First-principles data

We ran r2SCAN on rhombohedral KErTe2 (potassium erbium telluride) (space group R-3m) (remark: doubtful: the cell isn't fully relaxed) and found that its formation energy is -1.78 eV/atom.
We ran PBEsol on orthorhombic intermetallic WAl2 (space group Cmcm) and found that its formation energy is -0.10 eV/atom.
We ran PBEsol+D3(BJ) on In5Ga2As7 (space group I-4m2) (remark: doubtful: it includes the strain energy of another functional's geometry) and found that its formation energy is -0.18 eV/atom.
We ran rSCAN on cubic intermetallic ScAuZnAl (space group F-43m) and found that its formation energy is -0.57 eV/atom.